Within rev-vdW-DF2, surface decomposition of Al(CH$_3$)$_2$Cl$_2$* to Al(CH$_3$)$_2$Cl* + Cl* on the Al termination of θ-CuAl$_2$(001) is found to have a length of the breaking Al-Cl bond in the transition state of 3.73 angstrom, a TS imaginary mode frequency with a frozen slab (absolute value) of 43 1/cm, a net Bader charge on the adsorbate in the activated complex of -1.21 e and a zero-point energy correction to the forward activation energy of -0.01 eV.
Within rev-vdW-DF2, fluorine adatom layer on the NiAl(110) surface exposing both aluminum and nickel (0.94 nm² cell) (remark: the surface itself rearranges; lies above a mixture of thinner and denser layers in rev-vdW-DF2; may be far too high, as forms that rebuild the surface were set aside) is found to have a Φ at 14.9 adsorbates per nm² of 5.26 eV and a Δq$_{Bader}$ per adsorbate (mean, negative for electron gain) at 14.9 nm⁻² of -0.89 e.
Within r2SCAN (VASP), Si substituting for Ge at an intrinsic stacking fault (ISF) on (111) in Ge in Fd$\bar{3}$m (charge 0) (remark: not checked against measurements) is found to have a segregation energy at the site closest to the fault plane (negative = bound) of 0.004 eV and a minimum segregation energy among sites near the fault, negative if attractive of -0.004 eV.
Within r²SCAN, an O atom (bonded to 4 In; 3.54 Å from the defect) at an O vacancy (charge 0; the missing O was bonded to 4 In; nearest metals In at 1.9 Å, In at 2.1 Å, In at 2.3 Å, In at 3.0 Å and Ga at 3.2 Å) in amorphous indium-gallium oxide (3:1 In:Ga) (remark: not checked against measurements; a learned potential made the glass; it may ionize in a larger cell; with the core hole its sign may differ) is found to have an initial-state O 1s binding energy relative to the average for oxygen in the defect-free film of 0.58 eV and an initial-state ΔBE(O 1s) vs. the same atom without the defect of 0.07 eV.
Within scalar-relativistic r2SCAN, the isolated neutral Mg–Hg diatomic system (lowest electronic state found) is found to have a highest occupied orbital eigenvalue ε$_H$ at 1.2 Å of -4.22 eV, a highest occupied orbital eigenvalue ε$_H$ at 1.3 Å of -3.94 eV, a highest occupied orbital eigenvalue ε$_H$ at 1.4 Å of -3.75 eV, a highest occupied orbital eigenvalue ε$_H$ at 1.5 Å of -3.62 eV, a highest occupied orbital eigenvalue ε$_H$ at 1.6 Å of -3.83 eV and a highest occupied orbital eigenvalue ε$_H$ at 1.8 Å of -3.90 eV.
Within HISS + transition-state theory with r2SCAN prefactors, interstitial H in amorphous Ga-Zn-O with an Ga/Zn atomic ratio of 1/2 (156-atom sample no. 3) (remark: a learned potential made the glass; the activation energy is too high, to judge by measurements) is found to have a log₁₀(D / cm² s⁻¹) at 100 °C for E$_F$ = E$_{CBM}$, including trapping at q = -1 of -23.2, a log₁₀(D / cm² s⁻¹) at 200 °C for E$_F$ = E$_{CBM}$, including trapping at q = -1 of -18.3, a log₁₀(D / cm² s⁻¹) at 300 °C for E$_F$ = E$_{CBM}$, including trapping at q = -1 of -15.1 and a log₁₀(D / cm² s⁻¹) at 400 °C for E$_F$ = E$_{CBM}$, including trapping at q = -1 of -12.9.
Within harmonic transition-state theory on RPBE//rev-vdW-DF2, the surface reaction Ti(NH$_2$)F* + H* ⟶ Ti(NH$_2$)* + HF* on the N/Ti-terminated TiN(100) slab (remark: freeing the products takes more than this barrier; a much lower path may exist; a reactant or product has no intact minimum) is found to have a log10 of the forward rate constant in s⁻¹ at 200 °C, per site at unit coverages of -13.2, a log10 of the forward rate constant in s⁻¹ at 300 °C, per site at unit coverages of -8.6 and a log10 of the forward rate constant in s⁻¹ at 400 °C, per site at unit coverages of -5.3.
Within transition-state theory on r2SCAN+rVV10, the reaction SiH2Cl2(g) → SiH2Cl* + Cl* (dissociative adsorption) at the two atoms of one dimer (bare Ge and bare Ge) on Si$_{0.75}$Ge$_{0.25}$(001) 2×1 surface with spectator H adatoms away from the reaction site, its in-plane lattice fixed to that of Si (−1.0% strain) (2.36 nm² cell) (remark: this method missed its lab check on barriers; one random arrangement of the alloy) is found to have a log10 of the gas-surface reaction rate in s⁻¹ per free site at a reactant gas pressure of 1 Torr and 400 °C of 1.4, a log10 of the gas-surface reaction rate in s⁻¹ per free site at a reactant gas pressure of 1 Torr and 600 °C of 1.5, a log10 of the gas-surface reaction rate in s⁻¹ per free site at a reactant gas pressure of 1 Torr and 800 °C of 1.5, a log10 of the gas-surface reaction rate in s⁻¹ per free site at a reactant gas pressure of 1 Torr and 1000 °C of 1.6, a log10 of the rate constant in s⁻¹ from the adsorbed state at 400 °C of 9.5 and a log10 of the rate constant in s⁻¹ from the adsorbed state at 600 °C of 10.0.